At the MACE-MPA-0 (machine-learned potential) level, IrCuAl2 (space group P4/mmm) shows a shear modulus (Hill average) of 68.00 GPa, a Young's modulus (Hill average) of 181.1 GPa, an elastic constant C11 of 223.7 GPa, an elastic constant C12 of 154.4 GPa, an elastic constant C13 of 150.4 GPa and an elastic constant C33 of 254.6 GPa.
According to r2SCAN meta-GGA, Ge6SiC5 (space group Cm) (at 8 GPa) has a lattice constant a of 11.60 Å, a lattice constant b of 3.036 Å, a lattice constant c of 9.470 Å, a density of 5.741 g/cm³, a mean distance to the nearest neighbour of 1.881 Å and a shortest distance from C to its first shell of neighbours of 1.488 Å.
At the TASK level, In2Ga2AlN5 (space group C222_1) (+1% uniaxial strain along [010]) shows a theoretical band gap of 1.47 eV.
According to DFT (PBE), Li2BiNbO6 (space group Amm2) (-1.5% uniaxial strain along [010]) (remark: doubtful: the gap is so narrow that the bands may be inverted) has a hole mass (harmonic mean over directions) of 3.500 m_e.